eta-Fe5Si3, Pd atom occupying a Si lattice site, x_Pd = 16.7% by r2SCAN → electronic DOS in a window of about ±0.4 eV centered on the Fermi energy 0.613 states/eV per atom, DOS spin polarization near EF -52.34 %, net μ_spin per cell 21.8 μ_B, largest local magnetic moment (spin contribution) 2.744 μ_B
rhombohedral V2WMo2(10-11) surface (space group R-3m, rhombohedral), 10.8 Å thick layer by SCAN+rVV10 → electronic DOS in a window of about ±0.2 eV centered on the Fermi energy 0.806 states/eV per atom
rhombohedral Ba6IrPt2 (space group R-3, rhombohedral), Ag atom occupying an Ir lattice site, 1/4 substitution by r2SCAN → cell parameter a 7.879 Å, lattice constant c 22.66 Å, average distance from the dopant site to its 6 nearest neighbors 3.344 Å, ΔV_atom/V_atom 1.550 %
TiAl (space group I41/amd) by PBEsol+DMFT → largest long-lived d-shell local moment in the paramagnetic state 0.122 μ_B, largest instantaneous d-shell moment m_inst 1.659 μ_B, quasiparticle mass enhancement 1.172